Computed values

Task: estimate the DFT (PBE) result for the chalcopyrite-type LiPN2(1 1 0) surface (8.1 Å slab).
Answer: calculated smallest direct gap 2.898 eV

Task: estimate the PBE+D3(BJ) result for a sheet of Sb2Se3 (Pnma) (1 layer).
Answer: cleavage energy E_cl 0.6 J/m²

Q: What does PBE+D3(BJ) give for a 2D form of Sb4SSeTe4 (Cm) (1-layer)?
A: The cleavage energy E_cl is 0.5 J/m².

Task: estimate the MACE-MPA-0 (machine-learned potential) result for ZnCuRh4O8 (F-43m).
Answer: transverse elastic wave velocity in the polycrystal 2.432 km s⁻¹ and Θ_D (elastic) 362.2 K